DFT results

SiSSe [Cmmm], at 4 GPa by rev-vdW-DF2 -> largest Si–ligand distance in the first coordination shell 2.289 Å, relative volume change -13.65 %
BaSr [P-6m2] by LDA -> average DOS within approximately ±0.2 eV of the Fermi level 1.364 states/eV per atom, Fermi-surface average of vF 2.550 10⁵ m/s
Sc3HfZr2Ni6 [C2/m], +2% biaxial strain in the (001) plane, other dimensions held by optB88-vdW -> average DOS within approximately ±0.4 eV of the Fermi level 0.904 states/eV per atom
In4AlP3Sb2 [Imm2], external pressure of 6 GPa by PBEsol -> atomic volume 25.4 Å3/atom
Si5C [I-4m2], external pressure of 10 GPa by mBEEF -> atomic volume 15.2 Å3/atom
Zn2Ga2O5 [R3m] by PBEsol -> frequency of the lowest Γ-point optical mode (negative values denote imaginary frequencies) 63.67 1/cm
CaCdF4 [P4/mmm], 1/1 superlattice by r2SCAN -> crystal density 4.778 g/cm^3, avg. NN distance rNN 2.343 Å, lattice parameter a 3.829 Å, unit-cell parameter c 5.416 Å, mean bond length at the Ca site for 8-fold coordination 2.347 Å, mean bond length at the Cd site for 8-fold coordination 2.342 Å
TiMoGeC3 [P3m1], (0001) biaxial strain, ε∥ = +1.6%, ε⊥ = 0 by LAK -> calculated VBM–CBM gap 0.00 eV
GeTe [P3m1] by rVV10 -> crystal density 5.167 g/cm^3, avg. NN distance rNN 2.818 Å, lattice parameter a 4.060 Å, unit-cell parameter c 4.509 Å, mean distance between the tellurium site and the 3 closest atoms 2.818 Å; vs experiment: GeTe (rhombohedral, R3m): density 6.18 g/cm³ (300 K)
PbCd2ZnSe4 [Pm] by DD-RSH-CAM -> calculated VBM–CBM gap 1.56 eV
Cs2PbF6 [P-3m1] by HSE06 -> lattice parameter a 6.501 Å, unit-cell parameter c 5.125 Å, crystal density 5.196 g/cm^3, avg. NN distance rNN 2.315 Å, mean bond length at the Cs site for 12-fold coordination 3.272 Å
RbMgH2F [P4/mmm], uniaxial strain ∥ [110]: +2.25% by r2SCAN -> E_strain 1.765 meV/atom, σ_uniaxial (tensile > 0) 1.803 GPa